Task: estimate the RPBE + defect scattering theory result for a V_Y-Oᵢ pair in yttrium silicide YSi (Cmcm, orthorhombic) (in a hole beside the vacant site) (remark: not checked against measurements; probably only metastable against splitting into two defects).
Answer: isotropic average of the dilute-limit defect resistivity per at.% 76.1 μΩ cm per at.%

Q: What does RPBE + defect scattering theory give for O at a vacancy of Ni near Ni on Al's site in Ni₂Al₃ intermetallic (P3̄m1, trigonal) (replacing one 1a Al atom) (remark: not checked against measurements; it's magnetic in only some functionals)?
A: The isotropic average of the dilute-limit defect resistivity per at.% is 40.3 μΩ cm per at.%.

Task: estimate the r2SCAN + defect scattering theory result for chlorine displaced off-center from the aluminum lattice site in Al₆Re intermetallic (Cmcm, orthorhombic) (Wyckoff position 8e (Al)) (remark: not checked against measurements; only the initial slope, as a whole at.% may add far less).
Answer: isotropic average of the dilute-limit defect resistivity per at.% 68.8 μΩ cm per at.%, Δρ0,a/c in the dilute limit 103 μΩ cm per at.%, b-axis residual resistivity per atomic percent in the dilute limit 53.3 μΩ cm per at.% and dilute-limit defect resistivity per at.% for current along c 50.3 μΩ cm per at.%

Q: What does RPBE + defect scattering theory give for interstitial N next to a vacancy of Zr in ZrAl (Cmcm) (remark: not checked against measurements; only metastable, as the same atoms are lower as a pair)?
A: The isotropic average of the dilute-limit defect resistivity per at.% is 52.8 μΩ cm per at.%.

Task: estimate the RPBE + defect scattering theory result for the rearranged defect that began as N on Al's site in Al3Ir (P63/mmc) (begun on the 2b Al site) (remark: not checked against measurements; the lattice has imaginary phonons in one or more functionals; may not be converged with the cell's size; a host atom left its site as it relaxed; may depend on the cell's size).
Answer: isotropic average of the dilute-limit defect resistivity per at.% 97.7 μΩ cm per at.%

Task: estimate the RPBE + defect scattering theory result for a V_Al-Cᵢ pair in Cu₃Al intermetallic (Pmmn, orthorhombic) (with b the longer of the a and b axes) (remark: not checked against measurements; only metastable, as the same atoms are lower as a pair; another form has nearly the same energy).
Answer: isotropic average of the dilute-limit defect resistivity per at.% 11.3 μΩ cm per at.%

Task: estimate the RPBE + defect scattering theory result for a V_Al-Nᵢ pair in Al₂Sc intermetallic (Fd3̄m, cubic) (remark: not checked against measurements).
Answer: dilute-limit defect resistivity per at.% 39.0 μΩ cm per at.%

Task: estimate the PBEsol + defect scattering theory result for a V_Al-Oᵢ pair in IrAl intermetallic (Pm3̄m, cubic) (remark: not checked against measurements; only metastable, as the same atoms are lower as a pair).
Answer: dilute-limit defect resistivity per at.% 40.1 μΩ cm per at.%